First-principles data

formula & system & functional & Q_Bader of Si (ground state) [e] & QTAIM charge of Si in the presence of the core hole, including the hole's charge [e] & screening electrons gained by the adsorbate with the core hole (Bader count, which overstates charge transfer) \\
\hline
α-cristobalite SiO2(101) surface with 4.9 single silanol groups per nm² & Si atom (in a molecule with no bond to the surface; bonded to N and 3 C) of intact adsorbed SiMe3(NEt2), surface coverage 0.61 nm⁻² & r2SCAN on r2SCAN+rVV10 geometries & 2.85 & 2.06 & 0.07 \\